Calculated properties

| Compound | System | Functional | Remark | Result |
|---|---|---|---|---|
| amorphous SiO₂ with 4.1 OH/nm² | band of the Si-O stretch of OH bonded to Si (mixed with the motion of the slab's own bonds; one mode per cell) at the reacting site after the step O-H* + SiPh(OMe)3 → O-SiPh(OMe)2* + MeOH, A_cell = 1.5 nm² | PBEsol | not checked against measurements; one small patch, and a learned potential made the glass; the product may have lower forms; rough, from few k-points | infrared intensity (per cell, summed over both in-plane directions) 150 km/mol |
| clean Si(001)-2×1 | band of the scissor of SiH2 bonded to two Ge (one mode per cell) at the reacting site after the step SiH2(g) → SiH2* (at neighbouring atoms of two dimers in one row (bare Ge and bare Ge)), 2.4 nm² cell | PBEsol | not checked against measurements; the product may have lower forms | infrared intensity (per cell, field normal to the surface) 44 km/mol |